Simulation summary

Eu1 O6 Pt1 Sb1 [P3̄1c, trigonal] by r²SCAN → energy above the ground-state hull 0.0 meV/atom, cohesive energy 4.82 eV/atom, crystal density 7.85 g/cm³, DFT+SOC formation energy -1.783 eV/atom
C₁₃H₉NO₆ [P1̄, triclinic] by r²SCAN+rVV10 → energy above the ground-state hull 345 meV/atom, cohesive energy 5.22 eV/atom, crystal density 1.66 g/cm³
Ba1 Br6 Dy1 Rb1 [P3̄1c, trigonal] by r²SCAN+rVV10 (remark: 4f levels left out) → energy above the ground-state hull 65 meV/atom, crystal density 3.98 g/cm³
Br6 Cs1 Li1 U1 [P3̄1c, trigonal] by r²SCAN+U → energy above the ground-state hull 27 meV/atom, crystal density 3.89 g/cm³